First-principles data

According to PBE0-D3(BJ)//ωB97X-D3(BJ), the gas-phase ion-pair dissociation e⁻ + BHFCl → BHF⁺ + Cl⁻ + e⁻ (remark: not checked against measurements) has a thermochemical threshold at 0 K of 9.84 eV.
At the r²SCAN+rVV10//rev-vdW-DF2 level, the reaction cyclo[CCCH(O)CHCHCH]* + O* → cyclo[CCCCH(O)CHCH]* + OH* on Mo(321) (remark: the same calculation in rev-vdW-DF2 missed its lab check) shows a transition-state energy relative to the separately adsorbed reactants of 1.99 eV.
At the ωB97X-D3(BJ) level, an intermediate species in the vapor-phase ligand exchange of MoF₆ with AlI₃ producing MoF₅I and AlFI₂ (S = 0, new bonds formed and old bonds not yet broken) shows an interatomic distance R(Mo-F) for the bond cleaved during the reaction of 2.18 Å, a Mo–F Mayer BO (bond cleaved in the reaction) of 0.35, an interatomic distance R(Al-I) for the bond cleaved during the reaction of 2.60 Å, an Al–I Mayer BO (bond cleaved in the reaction) of 0.64, a d(Mo–I) for the bond formed by the reaction of 2.87 Å and a Mo-I Mayer bond order (bond formed by the reaction) of 0.90.
At the DD-PBE0 on r²SCAN+rVV10 geometries level, hafnium-alloyed rutile TiO₂ containing 1 Hf in place of Ti per 8 formula units ((110) film coherently strained to RuO₂, space group Cm) (remark: not checked against measurements; for one orientation of the dopants; its symmetry isn't settled) shows a calculated E_gap of 3.21 eV.
At the PBE0-D3(BJ)//ωB97X-D3(BJ) level, the gas-phase dissociative ionization e⁻ + W(SiMe3)F5 → W(SiMe3)F4 + F⁺ + 2 e⁻ (remark: not checked against measurements) shows a thermochemical threshold at 0 K of 21.64 eV.
According to ωB97M-V//ωB97X-D3(BJ), the gas-phase dissociative electron attachment e⁻ + InMe3(PH3) → InMe2(PH3) + CH3⁻ (remark: not checked against measurements) has a thermochemical threshold at 0 K of 2.76 eV.
At the RPBE ΔSCF on r²SCAN+rVV10 geometries level, an F atom (bonded to B) of intact adsorbed BF3 on bare (001) surface of C54-TiSi₂ (coverage 0.64 × 10¹⁴ cm⁻²) (remark: its lab check passed, but had no case like this; the thin slab distorts; the surface is metastable, as it has a lower form) shows a F 1s BE (vs. EF, one-point calibration to experiment) of 686.12 eV.
According to DFT-HSE06, Ti on Hf's site next to interstitial O in HfO2 (Pca21) (in its lowest form at each charge) (remark: not checked against measurements) has a formation energy change ΔE_form at the VBM for defect charge -2 and a -1.5% hydrostatic change in cell volume of 106 meV, a formation energy change ΔE_form at the VBM for defect charge -2 and a +1.5% hydrostatic change in cell volume of -117 meV, a ΔE_form (-2% biaxial strain, (001) plane, q = -2, EF at VBM) of -203 meV, a formation energy change ΔE_form at the VBM for defect charge -2 (uniaxial stress ∥ [100], -1% strain) of -52 meV and a formation energy change ΔE_form at the VBM for defect charge -2 (uniaxial stress ∥ [100], +1% strain) of 27 meV.
At the optB88-vdW//r²SCAN+rVV10 level, Mo(C6H6)2 adsorbed on beta-Si₃N₄ (0001) with 6.0 OH and 6.0 NH groups per nm² (supercell area of 1.50 nm²) (remark: not checked against measurements; a structure isn't fully relaxed; the slab has a lower form) shows an adsorption energy of the intact molecule, negative when bound of -0.80 eV.
At the PBEsol on HSE06 geometries level, a Mn-on-Si substitution (Mn_Si) in 4H-SiC (4H polytype, charge -2, spin 5/2, on the hexagonal site of Si, about C3v symmetry, nucleus: Mn with 4 C at 2.06 to 2.07 Å, part of the defect and with the most spin) shows a Voronoi atomic spin population ρ of 3.927 electrons.
At the DFT-r2SCAN level, the F-H pair (F_O–Hᵢ) in MgO (global-minimum configuration found for each charge state) (remark: the pair may not be bound; not checked against measurements) shows a (+2/0) defect level above the top of the valence band of 2.88 eV, a pressure coefficient of ε(+2/0) − EV of 8 meV/GPa and a pressure dependence of the (+2/0) level depth below EC, d(EC − ET)/dP of 53 meV/GPa.
According to r²SCAN on r²SCAN+rVV10 geometries, reacted F2 (split into FHO (with OH from the slab, with no bond to the surface) and F (on Si)) on α-SiO₂(0001) (quartz) with 9.7 geminal Si–OH groups per nm² (coverage 0.70 × 10¹⁴ cm⁻²) (remark: other products may be lower) has an adsorbate-induced vacuum level shift relative to the adsorbate-free surface of 0.11 eV.
According to r²SCAN+rVV10 on r²SCAN geometries, an extra Ru atom in amorphous Hf2Si2O5N2 (charge +4, Fermi level at mid-gap, mean over cells' lowest sites) (remark: not checked against measurements; a learned potential made the glass) has a dissolution energy relative to bulk Ru of 5.58 eV and a solution energy (atomic Ru reference) of -1.09 eV.
At the r²SCAN + T-matrix and Boltzmann transport level, a substitutional W atom (W_Si) in Si (1×10^20 uncharged defects per cm³, each with 2 unpaired electrons) (remark: this method missed its lab check; leaves out scattering by the defect's spin or reorientation) shows a reduction in lattice thermal conductivity at 300 K of 67 % and a 300 K thermal resistivity rise due to defects of 12 m K/kW.
According to ωB97X-D3(BJ), the gas-phase silylation Si(CH3)3(N(CH3)2) + Si2H6 → CH3N(CH3)Si(CH3)2SiH3 + SiH3CH3 has an entropy of activation at 298 K with respect to the free reactants (singlet channel, 1 bar standard state) of -198.1 J/(mol K) and a zero-point energy correction to the activation enthalpy from separated reactants (singlet pathway) of 11.3 kJ mol⁻¹.
At the HSE06 on r²SCAN geometries level, an H atom (neighbours In at 2.00 Å (which has 5 O), In at 2.03 Å (4 O); nearest O at 2.47 and 2.49 Å) at interstitial H (charge -1; as H on metal; nearest metals In at 2.0 Å, In at 2.0 Å, In at 2.6 Å, In at 2.8 Å and In at 3.4 Å) in amorphous In2O3 (remark: such values missed their lab check, which had only other elements; a learned potential made the glass; usually not the lowest form at this charge) shows a ²H quadrupolar coupling constant (C_Q) of 0.045 MHz and an EFG asymmetry parameter η of 0.14.